lithium tin lead chloride (Li<sub>2</sub>SnPb<sub>3</sub>Cl<sub>10</sub>) (P1)
functional: DFT-LDA
remark: doubtful: it includes the strain energy of another functional's geometry
ΔH<sub>mix</sub> relative to LiSn<sub>2</sub>Cl<sub>5</sub> (P1) and LiPb<sub>2</sub>Cl<sub>5</sub> (P1): 1.225 meV atom⁻¹